Computed values

Q: What does r²SCAN ΔSCF on r²SCAN+rVV10 geometries give for a surface Zn atom (bonded to 4 O; 1.3 Å below the adsorbate-free surface's top heavy atom; one of 2 alike) beside intact adsorbed Cl2 on hydroxylated wurtzite ZnO(0001), with 5.6 bridging OH per nm² (coverage 0.92 per nm²) (remark: its lab check passed, but had no case like this; the slab has an unscreened polarization field; partly dissociated, with a bond stretched by over 18%; the slab's own field lowers the top's lines by roughly 0.2 eV against the substrate's; its calibration, in a metal, may not carry over; at best metastable, as a reacted form is lower; a bond of the surface opens)?
A: The Zn 2p3/2 core ionization energy (relative to the vacuum level of the surface with no adsorbate, calibrated using one experimental peak) is 1024.70 eV.